Simulation summary

[PET-OMat-S (machine-learned potential)] ordered ZnSe0.5Te0.5 (space group P4/mmm): lowest optical phonon frequency at Γ (imaginary shown as negative) = -83.26 cm-1
[PBEsol] Zn4LuMg2 (space group I4/mmm): volume per atom = 17.4 A^3/atom